rutile MgF2 (space group P4_2/mnm), Se_F center by DD-RSH-CAM -> distance from the Se atom to its nearest neighbour, F (charge +5) 1.71 Å, displacement of the Se atom from the lattice site (charge +5) 1.71 Å, distance from the Se atom to its nearest neighbour, F (charge +4) 1.69 Å, displacement of the Se atom from the lattice site (charge +4) 1.66 Å, distance from the Se atom to its nearest neighbour, F (charge +3) 1.75 Å, displacement of the Se atom from the lattice site (charge +3) 1.74 Å